Computed values

HSE06@PBE predicts that ordered Mg0.25Cd0.25Zn0.5O (Pm) (biaxially strained by +0.8% in the (001) plane) has a computed smallest valence-to-conduction band gap at the same k-point of 2.242 eV.
PBEsol predicts that MgLi2 (Fd-3m) (biaxially strained by -1% in the (001) plane) has a ρ_calc of 1.083 g/cm3, an average nearest-neighbor distance ⟨dNN⟩ of 2.888 Å, a d_min(Mg–first shell) of 3.206 Å, a d_max from Mg to its first coordination shell of 3.363 Å and a strain along the (001) plane normal of 0.762 %.
r2SCAN gives GeSn2N4 (Pm) (at 6 gigapascals) an electron effective mass of 0.18 m_e.
PBE gives delta-WN (P-6m2) a D(E) averaged from about 0.2 eV below to about 0.2 eV above EF of 0.518 states/eV per atom, an average Fermi velocity of 7.036 10⁵ m/s, a Drude ħω_p (rms average over x, y and z) of 8.301 eV, a ħω_p,ab of 8.114 eV, a c-axis Drude plasma frequency of 8.663 eV and a bulk resistivity × MFP, directional mean of 5.270 10⁻¹⁶ Ω m².